Computed values

When NaCu2P2 [I4/mmm] is calculated with r²SCAN+rVV10, the V/N is 15 Å³ per atom.

We ran DFT-r2SCAN on KNaSb<sub>2</sub>S<sub>4</sub> [P1, no. 1] and found that its V/N is 28 Å³ per atom.